DFT results

a-GaZnO (Ga:Zn = 1:5), O atom (bonded to 1 Ga and 2 Zn; 3.38 Å from the defect) at interstitial H (charge +1; as a hydroxyl; nearest metals Zn at 2.3 Å, Zn at 2.4 Å, Zn at 2.4 Å, Ga at 2.6 Å and Zn at 3.1 Å) / DFT (r2SCAN) (remark: such values missed their lab check; a learned potential made the glass; includes a lasting rearrangement of the glass) / C_Q (e²qQ/h) of ¹⁷O 4.62 MHz / asymmetry ηQ of the quadrupole coupling tensor 0.24